Simulation summary

Hg5Se4Te in P3m1 by DFT-PBEsol -> formation energy per atom -0.17 eV atom⁻¹
WS2, freestanding sheet, +0.5% in-plane biaxial strain by GLLB-SC -> calculated band gap E_g 2.25 eV